Calculated properties

Si(111), with one H on each top Si atom, etch step (*Si)3Si• + PF5(g) → (*Si)3SiF + PF4(g) (the dangling bond taking F from PF5), 1.15 nm² cell by transition-state theory on RPBE//r2SCAN+rVV10 (remark: r2SCAN+rVV10 missed its lab check on barriers; semilocal DFT tends to lower or remove radicals' barriers) => log10 of the rate of crossing the barrier in s⁻¹ (from the gas at 1 Torr, per free site, 25 °C) -11.4, log10 of the rate of crossing the barrier in s⁻¹ (from the gas at 1 Torr, per free site, 250 °C) -5.4, log10 of the rate of crossing the barrier in s⁻¹ (from the gas at 1 Torr, per free site, 600 °C) -1.9
α-cristobalite SiO2(101) with 4.9 single silanols per nm², etch step (*O)2(*S)SiF + H2O(g) → (*O)2SiF(OH) + *SH (H2O breaking the Si-S back bond; S in place of one of the site's O neighbours), 1.63 nm² cell by transition-state theory on RPBE//r2SCAN+rVV10 (remark: r2SCAN+rVV10 missed its lab check on barriers) => log10 of the rate of crossing the barrier in s⁻¹ (from the gas at 1 Torr, per free site, 25 °C) -25.2, log10 of the rate of crossing the barrier in s⁻¹ (from the gas at 1 Torr, per free site, 250 °C) -13.6, log10 of the rate of crossing the barrier in s⁻¹ (from the gas at 1 Torr, per free site, 600 °C) -7.3, log10 of the rate constant of crossing the barrier in s⁻¹ (from the adsorbed state, 25 °C) -18.5, log10 of the rate constant of crossing the barrier in s⁻¹ (from the adsorbed state, 250 °C) -5.3